Formula; Space group; Case; Functional; Remark; Result
CsScBr3; No. 221; -; GGA-PBEsol; -; "electronic density of states near the Fermi level (within about 0.4 eV) 0.529 states/eV per atom; modulus of rigidity (Hill average) 17.48 GPa; E_VRH 44.47 GPa; C11 67.38 GPa; C12 15.07 GPa; C44 13.27 GPa"
NbSnS2; No. 194; Se at the S position (Se_S), substituted fraction x = 1/16; PBE+rVV10L; doubtful; electronic density of states near the Fermi level (within about 0.4 eV) 0.323 states/eV per atom
ZrN; No. 194; neutral interstitial H (H_i), cell size N_atoms = 36; GGA-PBEsol; -; electronic density of states near the Fermi level (within about 0.4 eV) 0.248 states/eV per atom
NbWS3Se; P3m1; -; rev-vdW-DF2; doubtful; electronic density of states near the Fermi level (within about 0.4 eV) 0.396 states/eV per atom
HfAl3; No. 12; neutral Hf vacancy (V_Hf), cell size N_atoms = 32; GGA-PBEsol; -; electronic density of states near the Fermi level (within about 0.4 eV) 0.304 states/eV per atom
CoMnP; No. 62; -; GGA-PBEsol; -; "electronic density of states near the Fermi level (within about 0.4 eV) 0.522 states/eV per atom; spin polarisation of the electronic states near the Fermi level -18.11 %; maximum spin magnetic moment on a single atom 2.607 μ_B"
Ta2NbC3; I4/mmm; neutral C interstitial, 30-atom cell; revPBE; -; electronic density of states near the Fermi level (within about 0.4 eV) 0.330 states/eV per atom
Co3NiHfZrSi4; P2; -; GGA-PBE; -; electronic density of states near the Fermi level (within about 0.4 eV) 0.602 states/eV per atom
IrO2; No. 136; neutral interstitial B (B_i), cell size N_atoms = 24; r²SCAN; -; electronic density of states near the Fermi level (within about 0.4 eV) 0.391 states/eV per atom
SnGe3; P-4m2; neutral Sn-on-Ge antisite (next to 4 Ge), 32-atom cell; rev-vdW-DF2; -; electronic density of states near the Fermi level (within about 0.4 eV) 0.068 states/eV per atom
Ge4SiC; No. 156; Ga at the Ge position (Ga_Ge) (site 4 of 4), substituted fraction x = 1/16; LDA; -; electronic density of states near the Fermi level (within about 0.4 eV) 0.151 states/eV per atom
Zr2TiN3; P2/m; Nb substituting for Zr (site 2 of 3), 12.5% Nb; GGA-PBEsol; -; electronic density of states near the Fermi level (within about 0.4 eV) 0.384 states/eV per atom
HfTaTe4; No. 164; Ti at the Hf position (Ti_Hf), substituted fraction x = 1/4; PBE+D3(BJ); -; electronic density of states near the Fermi level (within about 0.4 eV) 0.484 states/eV per atom
Zr3MoC4; C2/m; -; PBE+SOC; -; electronic density of states near the Fermi level (within about 0.4 eV) 0.342 states/eV per atom
beta-Sn; I41/amd; -; r²SCAN; -; electronic density of states near the Fermi level (within about 0.4 eV) 0.445 states/eV per atom
ZnAl2; Immm; -; RPBE; -; electronic density of states near the Fermi level (within about 0.4 eV) 0.346 states/eV per atom